Calculated properties

PBEsol gives Sc4PdIn3 [P4/mmm] a N(E) within ~0.2 eV of E$_F$ of 0.714 states/eV per atom.
LDA gives Au on the Ni site (site 7 of 9) in orthorhombic Mn$_2$Fe$_2$Co$_3$Ni$_9$ [Pmm2, no. 25] (11.1% Au doping) a N(E) within ~0.4 eV of E$_F$ of 1.174 states/eV per atom, a spin polarization near E$_F$ of -19.01 %, a net μ$_{spin}$ per cell of 20.53 μB and a maximum local spin moment of 3.088 μB.
r²SCAN+SOC predicts that the (100) surface of Cs2HfCl4Br2 [C2/m] (6.4 Å film) (remark: doubtful: it includes the strain energy of another functional's geometry) has a specific surface energy of 0.12 J m-2.
r²SCAN predicts that a neutral S antisite on the Sn site in orthorhombic Ba$_3$SnS$_4$ [Pmm2, no. 25] (pure-element reservoirs, 32-atom supercell) has an energy of formation of 0.16 eV.
MS0 predicts that a neutral H interstitial defect in nordenskiöldine (CaB$_2$SnO$_6$) (pure-element reservoirs, 40-atom supercell) (remark: doubtful: it includes the strain energy of another functional's geometry) has an energy of formation of 2.26 eV.
EV93 predicts that Au on the Hg site in cinnabar (mercury sulfide) [P3$_2$21, no. 154] (1 of 12 replaced) has a calculated largest energy gap near the Fermi level of 1.190 eV and a calculated electronic gap between occupied and empty levels of 0.000 eV. In experiments on undoped HgS (α (cinnabar, hexagonal), P3121), the band gap is 2.0 eV.
MACE-MPA-0 (machine-learned potential) gives Sb substituting for Ge (6-fold site) in Al6Ge5 [R-3c] (1 in 30) a ΔE$_{sub}$ of 0.04 eV.
PBEsol predicts that hexagonal Ti$_2$PtPdGa$_2$ [P-6m2, no. 187] has an enthalpy of formation of -0.78 eV per atom.
PBEsol gives C on the N site (next to 2 Sc and 4 Y) in monoclinic Y$_3$Sc$_2$InN$_6$ [P2/m, no. 10] (1 of 12 replaced) a calculated electronic gap between occupied and empty levels of 0.000 eV.
rVV10 gives Pb on the Sn site in trigonal TaSn$_2$S$_4$Se$_2$ [P-3m1, no. 164] (1 of 8 replaced) a N(E) within ~0.4 eV of E$_F$ of 0.341 states/eV per atom.
r²SCAN gives Ir on the Pt site (4-fold site) in monoclinic Pd$_3$Pt$_2$NiGe$_3$ [Pm, no. 6] (1 of 8 replaced) a cell length a of 6.449 Å, a b lattice parameter of 3.614 Å, a c-axis length of 6.526 Å, an average distance from the dopant site to its 4 nearest neighbors of 2.436 Å and a volume change per atom of -0.087 %.
r²SCAN gives Ta substituting for Sn in Cu2ZnSnS4 [Pmn21] (1 in 4) a net μ$_{spin}$ per cell of 0.926 μB and a maximum local spin moment of 0.505 μB.
r²SCAN predicts that rhombohedral Y$_2$TeS(11-20) [R3m, no. 160] (5.9 Å thin film) has a work function of 3.11 eV.
r²SCAN predicts that Ru on the Fe site in trigonal Sr$_3$TiFe$_2$O$_9$ [P-3m1, no. 164] (1 of 6 replaced) (remark: doubtful) has a spin polarization near E$_F$ of 32.08 %.
PBEsol+D3(BJ) predicts that tetragonal silver chloride(100) [P4$_2$/mnm, no. 136] (10.6 Å thin film) has a VBM depth below vacuum of 6.08 eV. Experiment gives AgCl (Fm-3m) an ionisation energy of 6 eV (photoemission threshold).
SOGGA gives a neutral Cu vacancy in IrCuIn4 [P4/mmm] (24-atom cell, from the pure elements) (remark: doubtful: it includes the strain energy of another functional's geometry) an energy of formation of 0.42 eV.